crystal	case	method	remark	Pt 4f7/2 BE (vs. EF, one-point calibration to experiment) [eV]	Pt 4f7/2 CLS relative to the substrate component [eV]
bare Pt(111)	surface Pt atom (bonded to 9 Pt, and to C and Co of the adsorbate; 0.3 Å above the adsorbate-free surface's top heavy atom) beside the adsorbed product of the step CoCp(CO)2 → Co(C5H5)(CO)* + CO*, coverage 0.94 per nm²	RPBE ΔSCF on r2SCAN+rVV10 geometries	its lab check passed, but had no case like this; not fully relaxed in its magnetic state; the product may have lower forms	71.54	0.48